SiI3N(CH3)2* → SiI2N(CH3)2* + I* elementary reaction on Si-terminated ZrSi2 ((021) facet, axes c < a < b) | rev-vdW-DF2 | Si–I distance in the transition state, breaking bond: 2.69 Å | imaginary frequency of the transition state (magnitude, rigid slab): 25 cm⁻¹ | net Bader charge of the adsorbate at the transition state: -0.25 e | ZPE correction to the forward barrier: -0.01 eV